| Crystal | Symmetry | System | Theory | Result |
|---|---|---|---|---|
| GaAsO3 | R3m | - | LDA | frequency of the lowest Γ-point optical mode (negative values denote imaginary frequencies) 196.4 1/cm; mean electronic dielectric constant ε_∞ 4.210; long-wavelength refractive index n_∞ averaged over polarisation directions 2.052; linear birefringence (e-ray index minus o-ray index) -0.065 |
| L12 TaCo₃ | Pm-3m, #221 | [001], [110] shear strain component = +0.75% | PBEsol | electronic DOS in a window of about ±0.2 eV centered on the Fermi energy 0.992 states/eV per atom; average v_F 2.522 10⁵ m/s; strain energy per atom 0.386 meV/atom; shearing stress (τ) 1.424 GPa |
| NbSeSH | R3m, #160 | -4.5% [11-20] uniaxial strain, lateral dimensions fixed | DD-r2SCANH | calculated smallest direct gap 2.974 eV |
| BaIr2Ga5 | Immm | - | r2SCAN | volume per atom 21 Å³/atom |
| SrCaPb2Te4 | Imma | - | r2SCAN | E_f -1.2 eV/atom |
| GaAl2Te3 | C2/m | - | SevenNet-0+D3(BJ) (machine-learned potential) | E_f -0.3 eV/atom |
| InGaAl₄Se₆ | Cm, #8 | - | rev-vdW-DF2 | volume per atom 26 Å³/atom |
| PbF4 | I-43m | - | M06-2X | calculated smallest direct gap 6.519 eV |